[r2SCAN+D3(BJ)] KZn2BO3Br2 [R32], arsenic atom occupying an oxygen lattice site (AsO), 1 of 12 replaced: net spin magnetisation per cell = 1 μB, maximum local spin moment = 0.246 μB
[r2SCAN+SOC] MoIr4Cu3Al4(100) slab [C2], 4.1 Å slab: mean density of states in a window of roughly ±0.2 eV centred on EF = 0.703 states/eV per atom
[DFT-HSE06] orthorhombic TlO4Cl: computed energy gap = 6.27 eV
[HISS] Sr2CoReO6(010) slab [P2_1/c], 5.5 Å slab (remark: not the ground state; doubtful): E_vac − E_VBM = 5.86 eV
[HISS] Pd2AgSn4(10-11) slab [R-3m], 11.2 Å slab: mean density of states in a window of roughly ±0.2 eV centred on EF = 0.270 states/eV per atom
[DFT-r2SCAN] Zr4TiNbN6 [P3m1], neutral titanium vacancy (VTi), 48 atoms/cell: mean outward NN displacement Δr around the defect = 0.097 Å, largest displacement magnitude among host-lattice atoms = 0.175 Å
[PET-OMat-S (machine-learned potential)] RhZn2Ga [P6_3/mmc] (remark: without LO-TO splitting): highest-frequency Γ mode without LO–TO splitting = 249 cm-1
[HISS] HgSbTeI [Cm]: computed energy gap = 1.60 eV
[DFT-HSE06] YTlSeTe(11-20) slab [P-6m2], 8.4 Å slab: E_vac − E_VBM = 4.93 eV
[DFT (LDA)] ordered RbCl0.8I0.2(100) slab [C2/m], 13.6 Å slab (remark: doubtful: it includes the strain energy of another functional's geometry): surface energy σ = 0.37 J/m^2
[DFT-r2SCAN] ZrTiZn4Al10 [P-1]: volumetric mass density = 4.252 g/cc, average nearest-neighbor distance ⟨dNN⟩ = 2.635 Å, lattice parameter a = 5.539 Å, lattice parameter b = 5.550 Å, cell length c = 8.776 Å, average distance between Ti and its 12 nearest neighbours = 2.838 Å
[BEEF-vdW] LaBiAl2O6 [Imm2], titanium atom occupying a bismuth lattice site (TiBi), 1 of 4 replaced: net spin magnetisation per cell = 0.999 μB, maximum local spin moment = 0.826 μB
[PET-OMat-S+D3(BJ) (machine-learned potential)] ZnP2O4H4 [Pmma], neutral Zn vacancy, 44-atom cell, from the pure elements: E_form = 4.70 eV
[revTPSS] Mg14SiSb [P-6m2]: mean density of states in a window of roughly ±0.4 eV centred on EF = 0.366 states/eV per atom
[DFT-r2SCAN] Rh3Ni2CuAl6 [C2/m]: lattice parameter a = 8.324 Å, lattice parameter b = 5.917 Å, cell length c = 6.616 Å, volumetric mass density = 7.053 g/cc, average nearest-neighbor distance ⟨dNN⟩ = 2.534 Å, cell angle beta (conventional cell) = 109.7 deg
[DFT-r2SCAN] MgScNi [P-62m]: E_f = -0.24 eV/atom